DFT results

| Crystal | Case | Functional | d(Al–N) at the transition state for the bond being cleaved [Å] | TS imaginary mode frequency with a frozen slab (absolute value) [1/cm] | q_Bader(ads) at the TS [e] | ΔZPE‡ (forward) [eV] |
|---|---|---|---|---|---|---|
| the reaction Al(CH3CH(CH2)CH3)2(Me-amd)* → Al(CH3CH(CH2)CH3)2* + Me-amd* on Al-terminated Ni2Al3(10-11) | Me-amd: N,N'-dimethylacetamidinate | rev-vdW-DF2 | 2.75 | 48 | -1.13 | -0.02 |